{"formula": "TiPd3", "sg": "P6_3/mmc, no. 194", "xc": "LDA", "density [g/cm³]": 10.83, "energy above competing phases [meV/atom]": 13, "states at Fermi level [per eV per atom]": 0.42}
{"formula": "Ba6Zn2MnHfMo2O18", "sg": "Immm", "xc": "r2SCAN", "bulk modulus [GPa]": 142}
{"formula": "Zn2AlSbSe2", "sg": "Imm2, no. 44", "xc": "a fit to the RPA's screening (on r2SCAN's bands)", "inverse range of the screening [Å⁻¹]": 1.18}
{"formula": "Sc4Si3", "sg": "I-43d, no. 220", "xc": "r2SCAN+rVV10", "density [g/cm³]": 3.22, "cohesive energy [eV/atom]": 5.26, "states at Fermi level [per eV per atom]": 0.132}